{"compound": "Rb2NaNiF6", "space_group": "Fm-3m", "system": "Pt at the Ni position (Pt_Ni), 1/4 substitution", "method": "hybrid DFT (HSE06)", "remark": "doubtful: the run may have ended in a false, metastable or unconverged electronic or spin state", "net spin moment of the cell [μB]": 4, "largest spin moment on one atom [μB]": 1.286}
{"compound": "GaAl3P3Sb", "space_group": "P3m1", "system": "neutral vacant Al site (Va_Al) (next to 4 P), 32-atom host supercell", "method": "optB86b-vdW", "remark": "doubtful: the moment doesn't fit the electron count, so bands are partly filled on this k-mesh", "net spin moment of the cell [μB]": 0.862, "largest spin moment on one atom [μB]": 0.147}
{"compound": "Ruddlesden–Popper Sr3Ti2O7", "space_group": "I4/mmm", "system": "Na substituting for Sr (12-fold site), 1 in 6", "method": "DFT (PBEsol)", "net spin moment of the cell [μB]": 0.997, "largest spin moment on one atom [μB]": 0.146}
{"compound": "In2MnZnF6", "space_group": "Fm-3m", "system": "Al at the Zn position (Al_Zn), 1/4 substitution", "method": "DFT (r2SCAN)", "remark": "doubtful: the moment doesn't fit the electron count, so bands are partly filled on this k-mesh", "net spin moment of the cell [μB]": 19.89, "largest spin moment on one atom [μB]": 4.420}
{"compound": "MnBi2S4", "space_group": "I4_1/amd", "system": "Ag at the Mn position (Ag_Mn), 1/4 substitution", "method": "MS1", "net spin moment of the cell [μB]": 4, "largest spin moment on one atom [μB]": 4.269}
{"compound": "zinc(II) selenide (ZnSe)", "system": "Ru at the Zn position (Ru_Zn), 1/16 substitution", "method": "DFT (LDA)", "remark": "doubtful: a missing or small moment may come from starting with too little spin, or none", "net spin moment of the cell [μB]": 2, "largest spin moment on one atom [μB]": 1.440}
{"compound": "Cd3Zn5Te8", "space_group": "Pmm2", "system": "neutral Zn-on-Te antisite (Zn_Te) (site 2 of 6), 32-atom host supercell", "method": "DFT (PBEsol)", "remark": "doubtful", "net spin moment of the cell [μB]": 0.250, "largest spin moment on one atom [μB]": 0.025}
{"compound": "orthorhombic BeSiN2", "space_group": "Pna21", "system": "Ag substituting for Be, 1 in 8", "method": "MS1", "net spin moment of the cell [μB]": 1, "largest spin moment on one atom [μB]": 0.323}
{"compound": "Cd2Zn2SSe3", "space_group": "R3m", "system": "As at the Se position (As_Se) (next to 4 Zn), 1/12 substitution", "method": "r2SCAN+D3(BJ)", "remark": "doubtful: the moment doesn't fit the electron count, so bands are partly filled on this k-mesh", "net spin moment of the cell [μB]": 0.556, "largest spin moment on one atom [μB]": 0.123}
{"compound": "Cd2HgZn3S6", "space_group": "P3m1", "system": "As at the S position (As_S) (next to 1 Hg and 3 Zn), 1/18 substitution", "method": "DFT (PBEsol)", "remark": "doubtful: the moment doesn't fit the electron count, so bands are partly filled on this k-mesh", "net spin moment of the cell [μB]": 0.513, "largest spin moment on one atom [μB]": 0.091}
{"compound": "Na2SiTeO6", "space_group": "R3", "system": "F at the O position (F_O) (4-fold site), 1/24 substitution", "method": "DFT (PBEsol)", "net spin moment of the cell [μB]": 1, "largest spin moment on one atom [μB]": 0.170}
{"compound": "FePt3", "space_group": "P4/mmm", "system": "Co at the Pt position (Co_Pt) (site 2 of 2), 1/24 substitution", "method": "HSE12", "remark": "doubtful", "net spin moment of the cell [μB]": 4.635}
{"compound": "stannite CCdTS", "system": "Pd at the Cu position (Pd_Cu), 1/8 substitution", "method": "HSE12s", "remark": "doubtful", "net spin moment of the cell [μB]": 1, "largest spin moment on one atom [μB]": 0.509}
{"compound": "chalcopyrite copper gallium selenide", "system": "Ru at the Cu position (Ru_Cu), 1/10 substitution", "method": "r2SCAN+rVV10", "net spin moment of the cell [μB]": 3, "largest spin moment on one atom [μB]": 1.945}
{"compound": "NaBiZr2O6", "space_group": "R3", "system": "N substituting for O (4-fold site), 1 in 18", "method": "DFT (LDA)", "net spin moment of the cell [μB]": 1, "largest spin moment on one atom [μB]": 0.501}
{"compound": "zinc metagermanate (ZnGeO3)", "space_group": "Pnma", "system": "Ag at the Ge position (Ag_Ge), 1/8 substitution", "method": "DFT (r2SCAN)", "net spin moment of the cell [μB]": 1, "largest spin moment on one atom [μB]": 0.325}
{"compound": "Ba3InSe4Cl", "space_group": "I4/mcm", "system": "neutral vacant Cl site (Va_Cl), 36-atom host supercell", "method": "PBEsol+D3", "remark": "doubtful: the result may owe much to the strain of another method's geometry", "net spin moment of the cell [μB]": 0.000, "largest spin moment on one atom [μB]": 0.000}
{"compound": "HgZn3Se2Te2", "space_group": "P3m1", "system": "Bi at the Se position (Bi_Se) (next to 4 Zn), 1/8 substitution", "method": "HSE03", "remark": "doubtful", "net spin moment of the cell [μB]": 0.000, "largest spin moment on one atom [μB]": 0.053}
{"compound": "Sr3GeO5", "space_group": "P-43m", "system": "neutral vacant Ge site (Va_Ge), 36-atom host supercell", "method": "DFT (r2SCAN)", "net spin moment of the cell [μB]": 4, "largest spin moment on one atom [μB]": 0.694}
{"compound": "Mg5MnS6", "space_group": "C2/m", "system": "Bi at the Mn position (Bi_Mn), 1/4 substitution", "method": "DFT (PBEsol)", "remark": "doubtful", "net spin moment of the cell [μB]": 14}
{"compound": "LaLuTa2O8", "space_group": "P2", "system": "Sn at the Ta position (Sn_Ta) (site 2 of 2), 1/4 substitution", "method": "PBEsol+SOC", "net spin moment of the cell [μB]": 0.982, "largest spin moment on one atom [μB]": 0.248, "largest orbital moment on one atom, in size [μB]": 0.007}
{"compound": "Sr2H2BrI", "space_group": "P4mm", "system": "Te at the Br position (Te_Br), 1/4 substitution", "method": "r2SCAN+D3(BJ)", "net spin moment of the cell [μB]": 1, "largest spin moment on one atom [μB]": 0.575}
{"compound": "barium tetrafluorobromate (BaBr2F8)", "space_group": "I-4", "system": "neutral vacant Ba site (Va_Ba) (12-fold site), 44-atom host supercell", "method": "hybrid DFT (HSE06)", "net spin moment of the cell [μB]": 2, "largest spin moment on one atom [μB]": 0.137}
{"compound": "hexagonal lithium peroxide", "system": "Cu at the Li position (Cu_Li) (site 2 of 2), with 25% copper", "method": "DFT (PBEsol)", "net spin moment of the cell [μB]": 1.999, "largest spin moment on one atom [μB]": 0.740}
{"compound": "SZO (SrZrO3)", "space_group": "Pnma", "system": "Mo at the Zr position (Mo_Zr), with 12.5% molybdenum", "method": "SOGGA", "net spin moment of the cell [μB]": 2.001, "largest spin moment on one atom [μB]": 1.451}
{"compound": "spinel nickel germanate", "system": "Al at the Ni position (Al_Ni), 1/8 substitution", "method": "DFT (PBEsol)", "net spin moment of the cell [μB]": 13.04, "largest spin moment on one atom [μB]": 1.524}
{"compound": "calcium selenite (CaSeO3)", "space_group": "P2_1/c", "system": "H at the O position (H_O) (site 2 of 3), 1/24 substitution", "method": "r2SCAN+rVV10", "net spin moment of the cell [μB]": 1, "largest spin moment on one atom [μB]": 0.237}
{"compound": "BaGa2O4", "space_group": "Ama2", "system": "neutral Ba vacancy, 42-atom cell", "method": "DFT (r2SCAN)", "net spin moment of the cell [μB]": 2, "largest spin moment on one atom [μB]": 0.611}
{"compound": "CoO8Cl2", "system": "S at the Cl position (S_Cl) in a sheet, 1/6 substitution", "method": "r2SCAN+rVV10", "net spin moment of the cell [μB]": 10, "largest spin moment on one atom [μB]": 2.757}
{"compound": "Tl2PdFBr3", "space_group": "Amm2", "system": "S at the Br position (S_Br) (site 1 of 2), 1/12 substitution", "method": "r2SCAN+rVV10", "net spin moment of the cell [μB]": 0.926, "largest spin moment on one atom [μB]": 0.347}
{"compound": "Hg3ZnTe4", "space_group": "R3m", "system": "vanadium at the Zn position, 1/4 substitution", "method": "DFT (PBEsol)", "net spin moment of the cell [μB]": 2.926, "largest spin moment on one atom [μB]": 2.414}
{"compound": "Ti4AlN3", "space_group": "P6_3/mmc", "system": "S at the N position (S_N) (site 2 of 2), with 16.7% sulfur", "method": "DFT (r2SCAN)", "remark": "doubtful: the moment doesn't fit the electron count, so bands are partly filled on this k-mesh", "net spin moment of the cell [μB]": 0.521, "largest spin moment on one atom [μB]": 0.226}